First-principles data

r²SCAN+rVV10//rev-vdW-DF2 predicts that splitting of chemisorbed AlH3 into adsorbed AlH2 and a hydrogen adatom on Al-terminated RuAl(100) (remark: this method puts whole depositions too far uphill) has a reaction energy with each species adsorbed separately of 0.65 eV.
RPBE//rev-vdW-DF2 gives the reaction Ru(PhEt)* + O* → Ru(cyclo[C(CHCH3)CHCHCHCHCH])* + OH* on Ru(0001) (PhEt: ethylbenzene) (remark: this method puts whole depositions too far uphill) a reaction energy with each species adsorbed separately of 1.12 eV.
rev-vdW-DF2//r²SCAN+rVV10 gives the reaction PH2(tBu) → C4H10P* + H* (by P-H scission, with the H going to the surface's N, opening one of the surface's Si-N bonds; PH2(tBu) = (tert-butyl)phosphine) on amorphous Si3N4 surface with 4.3 NH2 nm⁻² and 4.3 NH nm⁻² (1.16 nm² supercell) (remark: not checked against measurements; its edge-sharing tetrahedra may be unusually reactive; one patch of a glass that a learned potential made; the slab has a lower form) a reaction energy to the adsorbed products, relative to the separated reactants of 0.30 eV.
HSE06-D3(BJ)//r²SCAN+rVV10 gives the reaction O-H* + HfCp(NMe2)3 → O-Hf(C5H5)(NMe2)2* + HNMe2 (first ligand exchange) on hydroxylated monoclinic HfO2(-111) with 2.3×10¹⁴ cm⁻² terminal and 2.3×10¹⁴ cm⁻² bridging OH groups (1.31 nm² surface cell) (remark: not checked against measurements; other bonds change too) an energy of the separated products relative to the separated reactants of -2.86 eV and a pre-desorption reaction energy, from separated reactants to adsorbed products of -2.60 eV.
rev-vdW-DF2 gives splitting of chemisorbed CH3CH2CH2CH into adsorbed CH3CH2CH2C and a hydrogen adatom on Si-terminated CoSi2(111) (remark: not checked against measurements) a reaction energy with each species adsorbed separately of 0.67 eV.
r²SCAN+rVV10//rev-vdW-DF2 predicts that the decomposition of adsorbed TaNF2 to adsorbed TaNF and adsorbed F on the nitrogen-terminated (10-11) face of ε-TaN (remark: this method puts whole depositions too far uphill) has a reaction energy with each species adsorbed separately of -0.10 eV.
RPBE//r²SCAN+rVV10 predicts that the etch step F2(g) → F (on a further Si and a further Si) + F (on its neighbour Si), with the surface's Si-Si parted (the first reaction of F2 near the Si-Si back bond of (*Ge)(*Si)(*SiH)SiH; Ge in place of one of the site's Si neighbours) on dimer-reconstructed Si(100)-(2×1) surface with each dimer atom capped by one H (1.18 nm² surface cell) (remark: not checked against measurements) has an energy of reaction, separated reactants to product of -4.67 eV.
optB88-vdW//rev-vdW-DF2 predicts that breakdown of Mo(PF2)(PF3) already adsorbed on molybdenum (110) into Mo(PF2)* and PF3* (remark: this method puts whole depositions too far uphill) has a reaction energy with each species adsorbed separately of 0.39 eV.
HSE06-D3(BJ)//r²SCAN+rVV10 predicts that the reaction [C6H6N]* + MoCl5 → Cl* + [C6H6N]MoCl4 at a full inhibitor layer of aniline (bound by aniline + OH* → C6H6N* + H2O; 2.7 per nm²), less one molecule per cell, on amorphous TiO2 surface bearing 4.1 OH groups per nm² (1.46 nm² supercell) (remark: not checked against measurements; one patch of a glass that a learned potential made; the separated products may be too high) has a reaction energy between isolated reactants and isolated products of -0.91 eV.
RPBE//rev-vdW-DF2 predicts that the MoCl5* + H* -> MoCl4* + HCl* step on the Si-terminated tetragonal MoSi2(112) slab (remark: this method puts whole depositions too far uphill) has a reaction energy with each species adsorbed separately of 1.03 eV.
PBE0-D3(BJ) on r²SCAN+rVV10 geometries predicts that the reaction Al-O + NH3 → Al-NH2 + H-O of one molecule with one Al-O bond in HfAl2O5 glass (mean of representative bonds, n = 3) (remark: the same calculation in r2SCAN+rVV10 missed its lab check on reaction energies; a learned potential made the glass; the search is unsure in glasses with a metal; at some sites the attacked bond doesn't fully break) has an energy change on reaction, starting from the free gas and the gas-free glass (negative when favoured) of 1.39 eV.
r²SCAN on r²SCAN+rVV10 geometries predicts that the reaction Si-Si + NH3 → Si-NH2 + H-Si of one molecule with one Si-Si bond in hydrogenated amorphous SiC with 42 atomic percent hydrogen (simulated as Si40C44H60) (lowest value found among bonds of this type) (remark: the same calculation in r2SCAN+rVV10 missed its lab check on reaction energies; the glass is a bond-switching model) has an energy change on reaction, starting from the free gas and the gas-free glass (negative when favoured) of -0.14 eV.
PBE0-D3(BJ) on r²SCAN+rVV10 geometries predicts that the reaction Ge-S + HF → Ge-F + H-S of one molecule with one Ge-S bond in GeS2 glass (mean of representative bonds, n = 3) (remark: the same calculation in r2SCAN+rVV10 missed its lab check on reaction energies; a learned potential made the glass) has an energy change on reaction, starting from the free gas and the gas-free glass (negative when favoured) of 0.11 eV.
RPBE//r²SCAN+rVV10 predicts that the reaction hexyne → C6H9* + H* (by C-H scission; hexyne = 3-hexyne) on Cu(111) (clean surface) (0.88 nm² supercell) (remark: not checked against measurements) has an adsorbed-product state energy with respect to the isolated reactants (with annealing of the surface) of 0.87 eV.
RPBE//rev-vdW-DF2 gives the reaction Ni(tmeda)Cl2* + Al(CH3)2* → Ni(tmeda)Cl* + Al(CH3)2Cl* on Al/Ni-terminated NiAl(110) (tmeda: tetramethylethylenediamine) (remark: this method puts whole depositions too far uphill) a reaction energy with each species adsorbed separately of -0.81 eV.
RPBE//rev-vdW-DF2 predicts that the Rh(211) surface reaction CpH_ads → Cp_ads + H_ads (remark: not checked against measurements) has a reaction energy with each species adsorbed separately of -0.14 eV.
ωB97M-V//r²SCAN+rVV10 predicts that the reaction [C4H9O3P]H* + Hf(NEtMe)4 → [C4H9O3P]Hf(NEtMe)3* + HNEtMe (Hf(NEtMe)4 = tetrakis(ethylmethylamido)hafnium) at a full inhibitor layer of butylphosphonic acid (bound by BuPO3H2 + OH* → PC4H10O3* + H2O; 3.4 per nm²) on amorphous SiO2 with 4.1 OH per nm² (1.45 nm² cell) (remark: not checked against measurements; a chelated product may be lower; one patch of a glass that a learned potential made; the slab has a lower form) has a reaction energy to the adsorbed products, relative to the separated reactants of -2.56 eV and a reaction energy between isolated reactants and isolated products of -1.97 eV.
r²SCAN+rVV10//rev-vdW-DF2 gives the elementary step Al(CH3CH(CH2)CH3)2* + RhCl(CO)2* → Al(CH3CH(CH2)CH3)2Cl* + Rh(CO)2* on RhAl(110) with mixed Al/Rh termination (remark: this method puts whole depositions too far uphill; an adsorbate has partly split) a reaction energy with each species adsorbed separately of -0.71 eV.
rev-vdW-DF2 predicts that the reaction N(CH3)2* + HI* → HN(CH3)2* + I* on W(110) (remark: not checked against measurements) has a reaction energy with each species adsorbed separately of -1.66 eV.
optB88-vdW//r²SCAN+rVV10 gives the reaction [C2F3O2]* + Mo(CO)6 → [C2F3O2]Mo(CO)5* + CO at a full inhibitor layer of CF3COOH (bound by CF3COOH + OH* → C2O2F3* + H2O; 3.6 per nm²) on amorphous Al2O3 surface bearing 7.2 OH groups per nm² (1.11 nm² supercell) (remark: not checked against measurements; one patch of a glass that a learned potential made; the separated products may be too high; the slab has a lower form) a reaction energy between isolated reactants and isolated products of 0.51 eV.
RPBE//rev-vdW-DF2 predicts that WOI(ads) → WO(ads) + I(ads) on Si-terminated tetragonal WSi2(112) (remark: this method puts whole depositions too far uphill) has a reaction energy with each species adsorbed separately of -0.11 eV.
r²SCAN+rVV10//rev-vdW-DF2 gives splitting of chemisorbed AlH3Br into adsorbed AlH2Br and a hydrogen adatom on Al-terminated Al3Ti(110) (remark: this method puts whole depositions too far uphill) a reaction energy with each species adsorbed separately of -0.11 eV.
r²SCAN+rVV10 gives the reaction GeH3* + H* → GeH2* + H2(g) (elimination from an adsorbed fragment; the group's H leaves with the other site's H) at two bonded surface atoms (Ge-GeH3 and Ge-H) on otherwise H-terminated Si(110) (1.25 nm² surface cell) (remark: not checked against measurements) an overall reaction energy to separated products, best site found of 1.46 eV.
optB88-vdW//rev-vdW-DF2 gives splitting of chemisorbed CHOH into adsorbed COH and a hydrogen adatom on Si-terminated NbSi2(10-12) (remark: not checked against measurements; the surface itself rearranges) a reaction energy with each species adsorbed separately of 0.03 eV.
rev-vdW-DF2 predicts that the reaction SiBr* → Br* + Si* on Si/Ti-terminated C54-TiSi2(131) (axes a < b < c) (remark: not checked against measurements) has a reaction energy with each species adsorbed separately of -1.38 eV.
r²SCAN+rVV10 predicts that the reaction MoCl5 → MoCl4* + Cl* on clean TiC(100) (1.21 nm² supercell) (remark: not checked against measurements) has a reaction energy to the adsorbed products, relative to the separated reactants of -4.68 eV.
r²SCAN+rVV10//rev-vdW-DF2 predicts that the reaction SiN(C(CH3)(NCH3))(CH3)* → Me-amd* + Si* on Si-terminated MnP-type RhSi(011) (axes b < a < c) (Me-amd: N,N'-dimethylacetamidinate) (remark: not checked against measurements) has a reaction energy with each species adsorbed separately of 0.17 eV.
RPBE//r²SCAN+rVV10 predicts that the reaction H2 → H* + H* (on the surface's metal atoms) on bare TiN(100) (1.16 nm² cell) (remark: not checked against measurements) has a reaction energy to the adsorbed products, relative to the separated reactants of 0.80 eV.
rev-vdW-DF2 predicts that the reaction CCHCO* → CHC* + CO* on Ir(211) (remark: not checked against measurements) has a reaction energy with each species adsorbed separately of -1.31 eV.
optB88-vdW//rev-vdW-DF2 predicts that the reaction CNH2* → NH2* + C* on Ni/Si-terminated NiSi(010) (axes b < a < c) (remark: not checked against measurements) has a reaction energy with each species adsorbed separately of -0.37 eV.
r²SCAN+rVV10//rev-vdW-DF2 gives the reaction CH3N(CH)CH2CH2N(CH3)CH3* → CH3N(CH)CH2CH2N(CH2)CH3* + H* on Al/Co-terminated CoAl(110) (remark: not checked against measurements; the slab's lower magnetic state isn't used) a reaction energy with each species adsorbed separately of -0.45 eV.
optB88-vdW//rev-vdW-DF2 predicts that *Al(C2H5)(CH3) → *Al(C2H5) + *CH3 on the Al-terminated (110) facet of Al3Ta (remark: this method puts whole depositions too far uphill) has a reaction energy with each species adsorbed separately of 0.28 eV.